First-principles data

With PBEsol+DMFT, we obtain for FePdPt$_{4}$ [No. 123] a largest lasting moment of a d shell in the paramagnet of 2.608 μB and a largest instantaneous moment of a d shell of 2.839 μB.

Calculations on Al$_{5}$Co$_{2}$Ni [No. 166] with PBEsol+DMFT yield a largest lasting moment of a d shell in the paramagnet of 0.780 μB and a largest instantaneous moment of a d shell of 1.571 μB.

With PBEsol+DMFT, we obtain for the (001) surface of Ti4MoC4 [I4/m] (6.5 Å film) a largest lasting moment of a d shell in the paramagnet of 0.135 μB, a largest instantaneous moment of a d shell of 1.752 μB and a mass enhancement of the quasiparticles of 1.094.

Calculations on CCoPdY$_{2}$ [No. 12] with PBEsol+DMFT yield a largest lasting moment of a d shell in the paramagnet of 0.208 μB, a largest instantaneous moment of a d shell of 1.480 μB and a mass enhancement of the quasiparticles of 1.214.

With PBEsol+DMFT, we obtain for a neutral iron vacancy defect in FeLaO$_{6}$Ti$_{2}$ [No. 146] (40-atom supercell) a largest lasting moment of a d shell in the paramagnet of 3.880 μB and a largest instantaneous moment of a d shell of 3.899 μB.

With PBEsol+DMFT, we obtain for a substitutional calcium impurity at the manganese site in manganese distannide [No. 140] (12.5% Ca doping) a largest lasting moment of a d shell in the paramagnet of 3.048 μB and a largest instantaneous moment of a d shell of 3.311 μB.

Calculations on the (010) surface of Mn6Co5Ga [Cmmm] (6.0 Å film) with PBEsol+DMFT yield a largest lasting moment of a d shell in the paramagnet of 3.687 μB and a largest instantaneous moment of a d shell of 3.808 μB.

With PBEsol+DMFT, we obtain for a (110) slab of nickel molybdate [No. 63] (thickness t = 4.7 Å) a largest lasting moment of a d shell in the paramagnet of 1.851 μB and a largest instantaneous moment of a d shell of 1.897 μB.

Calculations on a neutral silver vacancy defect in AgCl$_{6}$CrRb$_{2}$ [No. 225] (40-atom supercell) with PBEsol+DMFT yield a largest lasting moment of a d shell in the paramagnet of 3.163 μB and a largest instantaneous moment of a d shell of 3.332 μB.

Calculations on Co2B [I4/mcm] with PBEsol+DMFT yield a largest lasting moment of a d shell in the paramagnet of 0.429 μB and a largest instantaneous moment of a d shell of 1.483 μB.

Calculations on a substitutional tantalum impurity at the tungsten site (next to 8 W) in MoW$_{3}$ [No. 225] (1-in-24 replacement) with PBEsol+DMFT yield a largest lasting moment of a d shell in the paramagnet of 0.036 μB and a largest instantaneous moment of a d shell of 1.715 μB.

Calculations on a substitutional titanium impurity at the vanadium site in CNVZr [No. 166] (1-in-8 replacement) with PBEsol+DMFT yield a largest lasting moment of a d shell in the paramagnet of 0.254 μB and a largest instantaneous moment of a d shell of 1.770 μB.

Calculations on Fe substituting for Ag in AgInTe2 [I-42d] (1 in 8) with PBEsol+DMFT yield a largest lasting moment of a d shell in the paramagnet of 2.860 μB and a largest instantaneous moment of a d shell of 2.915 μB.

Calculations on neutral antisite scandium on the ruthenium sublattice (site 2 of 3) in FeRu$_{5}$Sc$_{6}$ [No. 71] (24-atom supercell) with PBEsol+DMFT yield a largest lasting moment of a d shell in the paramagnet of 0.896 μB and a largest instantaneous moment of a d shell of 1.886 μB.

With PBEsol+DMFT, we obtain for a neutral silicon vacancy defect in Co$_{5}$Si$_{3}$ [No. 193] (32-atom supercell) a largest lasting moment of a d shell in the paramagnet of 0.578 μB and a largest instantaneous moment of a d shell of 1.515 μB.

Calculations on a neutral Ta-on-Pt antisite (site 1 of 4) in Ta2Pt9Ni [P4/mmm] (24-atom cell) with PBEsol+DMFT yield a largest lasting moment of a d shell in the paramagnet of 0.404 μB and a largest instantaneous moment of a d shell of 1.018 μB.